First-principles data

When dissolved Pt in titanium disilicide (#63) (rich limits set by the pure elements or spontaneous vacancies, ignoring other compounds) is calculated with PBEsol on r2SCAN geometries (remark: not checked against measurements), the Ti-rich equilibrium activation enthalpy of interstitial diffusion, with its most stable site as the zero of energy is 5.79 eV and the Si-rich equilibrium activation enthalpy of interstitial diffusion, with its most stable site as the zero of energy is 4.78 eV.
When dissolved La in WN (Pm-3m) (rich limits set by the pure elements or spontaneous vacancies, ignoring other compounds) is calculated with RPBE on r2SCAN geometries (remark: not checked against measurements; a lower resting form isn't counted; this route is in doubt), the W-rich equilibrium activation enthalpy of interstitial diffusion, with its most stable site as the zero of energy is 5.31 eV and the N-rich equilibrium activation enthalpy of interstitial diffusion, with its most stable site as the zero of energy is 5.77 eV.
We ran optB86b-vdW on r2SCAN geometries on dissolved Sb in iridium oxide (#136) (rich limits set by the pure elements or spontaneous vacancies, ignoring other compounds) (remark: not checked against measurements; this route is in doubt) and found that its Ir-rich equilibrium activation enthalpy of interstitial diffusion, with its most stable site as the zero of energy is 6.73 eV and its O-rich equilibrium activation enthalpy of interstitial diffusion, with its most stable site as the zero of energy is 9.56 eV.
We ran r2SCAN on dissolved Nb in Mo2C (Pbcn) (rich limits set by the pure elements or spontaneous vacancies, ignoring other compounds) (remark: not checked against measurements) and found that its Mo-rich equilibrium activation enthalpy of interstitial diffusion, with its most stable site as the zero of energy is 7.31 eV and its C-rich equilibrium activation enthalpy of interstitial diffusion, with its most stable site as the zero of energy is 7.56 eV.